[r²SCAN+D3(BJ)] MoTaS₄ [C2/m], isolated sheet, 1 layer: N(E) within ~0.2 eV of E_F = 0.397 states/eV per atom
[DFT (PBE)] AlMnGe, thin film exposing the (001) face, about 12 Å thick, with Mg for the outermost Al: N(E) within ~0.2 eV of E_F = 0.403 states/eV per atom, spin polarization around the Fermi energy = 5.11 %, largest atomic spin magnetic moment = 2.176 μ_B
[DFT (r2SCAN)] Ti [Fm3̄m]: N(E) within ~0.2 eV of E_F = 1.549 states/eV per atom, average Fermi velocity = 3.522 10⁵ m/s
[DFT (r2SCAN)] GeSi₂C₂Sn(100) slab [I4̄m2], 7.0 Å film: N(E) within ~0.2 eV of E_F = 0.229 states/eV per atom